Computed values

transition-state theory on RPBE//r²SCAN+rVV10 predicts that the reaction CH3* + H* → CH4(g) (recombinative desorption) at neighbouring atoms of two dimers in one row (Ge-CH3 and Ge-H) on otherwise H-covered Si(001)-2×1 (2.36 nm² cell) (remark: r2SCAN+rVV10 missed its lab check on barriers; a state with two lone dangling bonds may have a lower, spin-polarized form) has a log k (base 10, s⁻¹) relative to the beginning of the reaction pathway, T = 400 °C of -3.7, a log k (base 10, s⁻¹) relative to the beginning of the reaction pathway, T = 600 °C of 0.2, a log k (base 10, s⁻¹) relative to the beginning of the reaction pathway, T = 800 °C of 2.6 and a log k (base 10, s⁻¹) relative to the beginning of the reaction pathway, T = 1000 °C of 4.3. transition-state theory on r²SCAN+rVV10 predicts that the reaction O-AlMe2* + NH2 → O-AlMe(CH2)* + NH3 (hydrogen abstraction by a radical; following O-H* + AlMe3 → O-AlMe2* + CH4; the grafted Al is bonded to one O and one OH of the surface) on α-cristobalite SiO2(101) with 4.9 single silanols per nm² (1.63 nm² cell) (remark: not checked against measurements; depends by tenths of an eV on whether the radical is hydrogen-bonded; depends on whether the radical takes a hydrogen bond) has a log10 of the first-order rate constant in s⁻¹ for barrier crossing from the adsorbed state at 300 °C of 11.1 and a log10 of the first-order rate constant in s⁻¹ for barrier crossing from the adsorbed state at 400 °C of 11.3.